Crystal & Space group & Case & Functional & Result \\
\hline
HfZr$_{12}$Al$_3$ & P4/mmm, No. 123 & - & HSEsol & density of states within about 0.4 eV of the Fermi level 0.793 states/eV per atom \\
In$_2$Al$_3$PAs$_4$ & P1, No. 1 & Te incorporated on the P sublattice, 1 in 4 & SevenNet-0 (machine-learned potential) & substitution energy 0.35 eV \\